Simulation summary

Formula	Method	Destabilisation due to strain and steric congestion [eV per dimer]
F–Si(O)(O)–Si–CH$_{3}$ dimer structure subjected to +1% strain	GGA-PBE	0.69